{"formula": "α-cristobalite SiO2(101) with 4.9 single silanols per nm²", "case": "C atom (in a molecule with no bond to the surface; bonded to 3 H and C; one of 4 alike) of intact adsorbed SiH2(NEt2)2, coverage 0.61 per nm²", "xc": "HSE06 ΔSCF on r2SCAN+rVV10 geometries", "remark": "not checked against measurements", "core-level C 1s binding-energy shift (relative to C bonded to 3 H and C in gaseous SiH2(NEt2)2) [eV]": 0.36}
{"formula": "HfZrO4", "sg": "Pc", "case": "Au on Hf's site, polar orthorhombic phase, Hf and Zr in alternate (001) planes, charge -3", "xc": "r2SCAN meta-GGA", "Q_O (Bader, single atom at r = 3.1 Å from the defect centre) [e]": -1.32, "Q_Zr (Bader, single atom at r = 3.3 Å from the defect centre) [e]": 2.60, "Q_Zr (Bader, single atom at r = 3.4 Å from the defect centre) [e]": 2.64, "Q_Hf (Bader, single atom at r = 3.4 Å from the defect centre) [e]": 2.63, "Q_Hf (Bader, single atom at r = 3.5 Å from the defect centre) [e]": 2.61, "Q_Zr (Bader, single atom at r = 3.6 Å from the defect centre) [e]": 2.66}
{"formula": "β-Si3N4", "sg": "P63/m", "case": "C on N's site next to Ge on Si's site, charge +1, C1 symmetry, atom: the defect's C, with 1 N, 2 Si and 1 Ge as neighbours", "xc": "HSE06 at r2SCAN's lattice", "largest wavenumber from the one-atom partial Hessian (rest of the lattice frozen) [1/cm]": 822}
{"formula": "Pt2CuAl", "sg": "P4/mmm", "xc": "DFT (PBEsol)", "lattice parameter along the a axis [Å]": 3.939, "c [Å]": 3.509}
{"formula": "substitutional Sn on one Al site 5.3 Å below the Al-terminated Al₃Ta(110) surface", "xc": "RPBE on rescaled rev-vdW-DF2 geometries", "remark": "the same calculation in rev-vdW-DF2 missed its lab check on pure metals", "substitution energy referenced to solid α-Sn and solid Al [eV]": 1.19}
{"formula": "TiN(100) (clean surface)", "case": "Cl atom (bonded to Si, and to Ti of the surface) of intact adsorbed SiMe3Cl, adsorbed at an areal density of 0.86/nm²", "xc": "PBEsol ΔSCF on r2SCAN+rVV10 geometries", "remark": "not checked against measurements; at best metastable, as a reacted form is lower; the hole is probably overscreened in this small cell", "core-level Cl 2p3/2 binding-energy shift (relative to Cl bonded to Si in gaseous SiMe3Cl, after adding the adsorbate-free surface's work function) [eV]": -1.23}
{"formula": "N diffusion into the Ru(0001) surface", "case": "N coverage 10.5 nm⁻² (6 per cell), least strongly bound atom, lowest-energy adsorption site → lowest-energy subsurface site (depth ≤ 2.15 Å), others stay on the surface", "xc": "RPBE + harmonic transition-state theory on rescaled rev-vdW-DF2 geometries and vibrations", "remark": "not checked against measurements; metastable, as a structure with two adatoms bonded lies lower", "log₁₀(k/s⁻¹) at 200 °C": -5.7, "log₁₀(k/s⁻¹) at 300 °C": -2.4, "log₁₀(k/s⁻¹) at 400 °C": -0.1}
{"formula": "monoclinic HfO₂(010) sandwiched between TiN(001) electrodes with an excess of 7.5 O atoms/nm²", "case": "O atom (bonded to 3 Hf at 2.04 to 2.11 Å; 2.5 Å from the defect's centre; 4.0 Å into the monoclinic HfO2(010) from the electrode's outer plane) at F on O's site (1.6 Å into the monoclinic HfO2(010) from the electrode's outer plane) in a stack", "xc": "PBEsol ΔSCF on r2SCAN geometries", "remark": "atoms' shifts narrowly missed their lab check; one small model of the interface; the shift's zero is unsure by a few tenths of an eV", "O 1s XPS chemical shift relative to the average binding energy 3–5.5 Å from the metal electrode in defect-free monoclinic HfO₂(010) [eV]": 0.06, "O 1s core-level shift in the initial-state approximation, referenced to the average over sites 3–5.5 Å from the metal in defect-free m-HfO₂(010) [eV]": 0.01, "final-state term of ΔE_B(O 1s) relative to the mean E_B at 3–5.5 Å from the metal in defect-free monoclinic HfO₂(010) [eV]": 0.05}
{"formula": "reaction Mo(CH3NCH2)* → Mo* + CH3NCH2* on Mo/N-terminated β-Mo2N(001)", "xc": "optB88-vdW//rev-vdW-DF2", "remark": "the same calculation in rev-vdW-DF2 missed its lab check; the barrier may be too low, as DFT didn't follow the whole path", "E_a from the adsorbed reactant [eV]": 0.63}
{"formula": "amorphous In-Ga-Zn oxide (In:Ga:Zn = 1:1:4)", "case": "O atom (bonded to 4 Zn; 3.59 Å from the defect) at an O vacancy holding one H (charge -1; as H on metal; the missing O was bonded to 2 Ga and 1 Zn; nearest metals Ga at 1.8 Å, Zn at 1.9 Å, Ga at 2.7 Å, Ga at 3.1 Å and Ga at 3.4 Å)", "xc": "r2SCAN meta-GGA", "remark": "not checked against measurements; a learned potential made the glass; it may ionize in a larger cell; metals trap two of the electrons, and in HSE06 such forms are almost never as stable as charge +1; without the cell's charged background, about 0.2 eV higher per unit of positive charge; with the core hole its sign may differ", "initial-state O 1s core-level binding energy shift relative to the O average in the defect-free film [eV]": 0.08, "change in the atom's initial-state O 1s binding energy on introducing the defect [eV]": -0.05}
{"formula": "gaseous GeBrI⁺", "case": "doublet, cation of: bromoiodogermylene", "xc": "ωB97X-D3(BJ)", "vibrational wavenumber in the harmonic approximation (mode 1 out of 3, lowest first) [1/cm]": 82, "vibrational wavenumber in the harmonic approximation (mode 2 out of 3, lowest first) [1/cm]": 252, "vibrational wavenumber in the harmonic approximation (mode 3 out of 3, lowest first) [1/cm]": 363}
{"formula": "a-InGaZnO₄ obtained at a quenching rate of 3 K ps⁻¹", "case": "O atom (bonded to 2 In and 1 Zn at 1.99 to 2.05 Å), melt-quench model no. 2, without defects", "xc": "r2SCAN meta-GGA", "remark": "such values missed their lab check; a learned potential made the glass", "oxygen-17 quadrupolar coupling C_Q [MHz]": 4.17, "asymmetry parameter η of the electric field gradient tensor": 0.74}